Computed values

PET-OMat-S (machine-learned potential) predicts that Sc3YSb3Te in Immm, #71 (Immm-ordered, unlike-pair fraction 42%) has a volume per atom of 26.6 A^3/atom.

rev-vdW-DF2 gives a free-standing 2D crystal of AlSe (isotropic in-plane strain of -2%) a strain energy of 7.535 meV per atom and an avg. in-plane σ_2D (tension > 0) of -2.058 N/m.